Computed values

Crystal; Symmetry; System; Theory; Remark; Result; experimental value
Pb3Ge2Sn; Imm2; -; revTPSS; -; electronic DOS in a window of about ±0.2 eV centered on the Fermi energy 0.218 states/eV per atom; -
Ta3NbC2N2; Pmm2; -; LDA; -; electronic DOS in a window of about ±0.2 eV centered on the Fermi energy 0.530 states/eV per atom; -
ZrZnIn2; P4/mmm; -; HSE06; -; bulk elastic modulus 92 GPa; -
AuAgO2; Pmna; -; SCAN+rVV10; doubtful: it relaxed to a cell whose proportions differ from the given one's by over 8%; theoretical minimum direct energy gap 0.761 eV; -
HgPb3Se3Te; R3m; -; optPBE-vdW; -; lowest optical phonon frequency at Γ (imaginary shown as negative) 30.51 1/cm; -
ordered PtSi0.75Ge0.25; Pm; -; PBEsol; -; "longitudinal sound velocity v_l (polycrystalline) 4.672 km/s; polycrystalline shear wave velocity 2.332 km/s; Debye characteristic temperature from elastic data 314.3 K"; -
Ta5V; P4/mmm; -; PBEsol; -; electronic DOS in a window of about ±0.4 eV centered on the Fermi energy 1.381 states/eV per atom; -
GaAl3N3As; Pm; uniaxially strained by +0.8% along [100]; HSE06; -; "elastic strain energy 0.677 meV/atom; longitudinal stress in uniaxial tension (+) or compression (−) 2.087 GPa"; -
MnFe2Co3; P4/mmm; -; LDA; -; "electronic DOS in a window of about ±0.2 eV centered on the Fermi energy 0.340 states/eV per atom; spin polarization ratio near the Fermi energy 17.49 %; maximum local spin moment 3.336 μ_B"; -
Zr2TaC2; C2/c; -; r2SCAN; -; "mass per unit volume 8.701 g/cm^3; average distance from each atom to its closest neighbor 2.211 angstrom; a-axis length 5.590 angstrom; b-axis length 9.954 angstrom; cell parameter along the c axis 5.580 angstrom; β (conventional cell) 107.7 degrees"; -
FrAsN2; Fd-3m; -; HSE06; -; theoretical bandgap energy 1.1 eV; -
baddeleyite-type NbNO; P2_1/c; -; r2SCAN+D3(BJ); -; "lowest optical phonon frequency at Γ (imaginary shown as negative) 150.7 1/cm; average electronic part of the relative permittivity 9.402; mean long-wavelength refractive index 3.066"; -
Hf3InN; Pmmm; -; SCAN; -; atomic volume 18 A^3/atom; -
MnPd2Cu; Fm-3m; -; PBEsol; -; lowest optical phonon frequency at Γ (imaginary shown as negative) 159.1 1/cm; -
NbZr2; P6/mmm; -; SOGGA; without LO-TO splitting; highest Γ-point phonon frequency 178 1/cm; -
zinc zirconate (ZnZrO3); R-3; -; PBEsol; -; formation energy per atom -2.6 eV atom⁻¹; -
stannite Ag2CdGeSe4; -; -; HSE06; -; effective mass of electrons 0.10 m_e; -
AgZn2Ga; R3m; shear strain of +1.12% between the [1-100] and [11-20] directions; r2SCAN; -; "average distance from each atom to its closest neighbor 2.719 angstrom; shortest Ag–X distance (X in the first shell) 2.727 angstrom; d_max from Ag to its first coordination shell 2.933 angstrom"; -
Ga2BAlN3P; Pm; -; SevenNet-l3i5 (machine-learned potential); -; "modulus of rigidity (Hill average) 70.79 GPa; aggregate Young's modulus Y (VRH) 182.2 GPa; Voigt-Reuss-Hill Poisson ratio ν_VRH 0.287; longitudinal sound velocity v_l (polycrystalline) 7.266 km/s; polycrystalline shear wave velocity 3.972 km/s; Debye characteristic temperature from elastic data 583.0 K"; -
Ta4GaGe; I422; -; MS-B86bl; -; atomic volume 17 A^3/atom; -
Ga4AlP4As; I-4m2; -; HSE06; -; lowest optical phonon frequency at Γ (imaginary shown as negative) 74.67 1/cm; -
YRuAl; P-62m; -; PBEsol; -; lowest optical phonon frequency at Γ (imaginary shown as negative) 106.0 1/cm; -
ScPd2Ag; P4/mmm; with the lattice vectors of ScPd2Cu; PBEsol; without LO-TO splitting; highest Γ-point phonon frequency 260 1/cm; -
beta-niobium subcarbide; -; -; LDA; -; formation energy per atom -0.6 eV atom⁻¹; Nb2C (β): formation enthalpy -195 kJ/mol, or -0.67359 eV/atom (298.15 K)
pseudobrookite-type aluminium titanate; -; +1.5% equibiaxial strain in (100); r2SCAN; -; atomic volume 10 A^3/atom; -
In3YSb2Te6; Cm; -; PBE0-1/3; -; theoretical bandgap energy 1.8 eV; -
BaSrCa2Sn2; Pmn21; -; r2SCAN; -; "harmonic average of the effective mass of holes over crystal directions 0.418 m_e; maximum zone-centre phonon frequency ω_max of the modelled cell 179.7 1/cm; mixing enthalpy with respect to Pnma BaCaSn and Pnma SrCaSn 3.967 meV/atom"; -
KZrF5; Immm; -1% equibiaxial strain in (001); LDA; -; theoretical bandgap energy 6.0 eV; -
HfTiPtSe6; P3m1; -; optB88-vdW; -; electronic DOS in a window of about ±0.2 eV centered on the Fermi energy 0.192 states/eV per atom; -
Pt4Pd3Si; I4/mmm; shear strain of +3.38% between the [110] and [001] directions; HSE06; -; lowest optical phonon frequency at Γ (imaginary shown as negative) 59.20 1/cm; -
Hg2CdSTe2; Cm; -; PBEsol; -; atomic volume 31 A^3/atom; -
InGa6P5As2; R3m; uniaxially strained by -2.25% along [11-20]; PBEsol; -; theoretical bandgap energy 0.3 eV; -